Computed values

Formula; Space group; Case; Functional; Result
CsInS2; C2/c; indium-site zinc; r2SCAN, against HSE06's band edges; "defect's donor level, below the conduction-band bottom 2.05 eV; defect's acceptor level, above the valence-band top 1.23 eV; defect's deepest level, from the nearer band edge 1.23 eV; peak energy of the acceptor's emission 1.21 eV; defect's classical barrier to capture 0.33 eV"
RaLa24As23; C2; -; r2SCAN+rVV10; "density 6.56 g/cm³; energy above competing phases 288 meV/atom; cohesive energy 5.09 eV/atom; states at Fermi level 0.54 per eV per atom"